First-principles data

crystal; space group; system; method; result
potassium metaarsenate; P-1, No. 2; -; r²SCAN; "nearest neighbours (As–O) 1.63 Å; nearest neighbours (K–O) 2.65 Å"
RuRhPd; P4/nmm, No. 129; -; r²SCAN; "unscreened plasma energy of free electrons 6.75 eV; least unscreened plasma energy over polarisations 4.68 eV; lowest plasmon 9.31 eV; plasmonic quality −ε1/ε2 at 633 nm 1.1; sunlight absorbed by an opaque piece 18 %; daylight through a 10 nm film 11 %"
Y6MgZn; I4/mmm, No. 139; -; r²SCAN; "interband ε2 (0.5 eV) 51; interband ε2 (0.75 eV) 32; interband ε2 (1 eV) 28; interband ε2 (1.25 eV) 26; interband ε2 (1.5 eV) 22; interband ε2 (2 eV) 14"
CuPO3; R-3, No. 148; -; r²SCAN; hole mass (along c) 12 m_e
SrThP2S8; P42/mbc, No. 135; -; r²SCAN+rVV10 shifted to the HSE06 gap; "refractive index at 589 nm (across c) 2.35; refractive index at 589 nm (along c) 2.41"
Ca3MgPd4; P4/mmm; -; r²SCAN; "field gradient Vzz (Mg) 0.23 ×10²¹ V/m²; field gradient's asymmetry (Mg) 0.00; quadrupole coupling size (Mg) 1.11 MHz; highest NQR line (Mg) 0.333 MHz"
Y3Se2S2; C2/m, No. 12; -; r²SCAN+rVV10; "permittivity at 633 nm (ε1) 3.0; permittivity at 633 nm (ε2) 0.77"
Dy3SbO3; C2/m, No. 12; -; r²SCAN; distance to the next valence band 0.06 eV
Zr2NiIn5; P42/mnm; -; r²SCAN; "elastic constant (C11) 151 GPa; elastic constant (C12) 53.6 GPa; elastic constant (C13) 65.0 GPa; elastic constant (C33) 149 GPa; elastic constant (C44) 62.3 GPa; elastic constant (C66) 41.7 GPa"
WMoTeSe2S; P3m1, No. 156; -; r²SCAN+rVV10; "shear modulus 35.4 GPa; Young's modulus 86.4 GPa; Poisson ratio 0.22; density 7.83 g/cm³; hydrostatic bulk modulus 39.9 GPa; universal anisotropy index 3.7"
C8H12O2S; P21; -; r²SCAN + spin-orbit coupling; "valence spin splitting 0.00 meV; conduction spin splitting 0.00 meV"
Ba2ZnSn2; C2/m; 119Sn Mössbauer spectrum; r²SCAN; mean isomer shift against CaSnO3 or SnO2 1.97 mm/s
La2Ag2O2TeS; P4mm; -; r²SCAN; "nearest neighbours (La–O) 2.39 Å; nearest neighbours (Ag–S) 2.69 Å; nearest neighbours (Ag–Te) 2.89 Å"
Rb3K3PuI8; R-3m, No. 166; -; r²SCAN+U; "field gradient Vzz (Rb) -1.32 ×10²¹ V/m²; field gradient's asymmetry (Rb) 0.75; quadrupole coupling size (Rb) 4.25 MHz; highest NQR line (Rb) 2.32 MHz; field gradient Vzz (K) 0.44 ×10²¹ V/m²; field gradient's asymmetry (K) 0.54"
YZn2Al3; C2/m, No. 12; -; r²SCAN; "mean Bader basin volume (Y) 16.1 Å³; mean Bader basin volume (Zn) 20.5 Å³; mean Bader basin volume (Al) 16.6 Å³"
Ca4Au3Sn; R-3m; -; r²SCAN; "mean Bader basin volume (Ca) 14.1 Å³; mean Bader basin volume (Au) 34.0 Å³; mean Bader basin volume (Sn) 38.8 Å³"
AgPS; Pnma, No. 62; -; HSE; computed band gap 0.89 eV
CrAu3; Pm-3m, No. 221; -; r²SCAN; formation energy -0.06 eV/atom
Sr2Pd3CuGe4; P-4m2, No. 115; -; r²SCAN; states at the Fermi level 0.44 per eV per atom
Ba6RhPd; C2/m; -; r²SCAN+rVV10; "electrons per atom (filled shells, Ba 5p) 6.0; band centre from the Fermi level (filled shells, Ba 5p) -14.20 eV; electrons per atom (filled shells, Rh 4d) 9.1; band centre from the Fermi level (filled shells, Rh 4d) -1.86 eV; electrons per atom (filled shells, Pd 4d) 9.7; band centre from the Fermi level (filled shells, Pd 4d) -2.90 eV"
BGGSe; P1, No. 1; -; r²SCAN+rVV10; "band centre from the valence band top (filled shells, Ge 4s) -9.38 eV; electrons per atom (filled shells, Ge 4p) 2.3; electrons per atom (filled shells, Se 4p) 4.6; band centre from the valence band top (filled shells, Se 4p) -2.09 eV"
TaNb2Rh3; P4/mmm, No. 123; -; r²SCAN; "mean Bader charge (Ta) 1.10 e; mean Bader charge (Nb) 1.03 e; mean Bader charge (Rh) -1.05 e"
Ba2Cu2Ga; Immm, No. 71; -; r²SCAN; "absorption of a small sphere in water (400 to 700 nm) 24 μm²/μm³; absorption of a small sphere in water (700 to 1350 nm) 6.0 μm²/μm³"
Y6C2OSe3; C2/m; -; r²SCAN; "electrons per atom (filled shells, Y 4d) 1.8; band centre from the Fermi level (filled shells, Y 4d) -3.31 eV; electrons per atom (filled shells, C 2p) 3.4; band centre from the Fermi level (filled shells, C 2p) -2.27 eV; electrons per atom (filled shells, O 2p) 5.0; band centre from the Fermi level (filled shells, O 2p) -5.72 eV"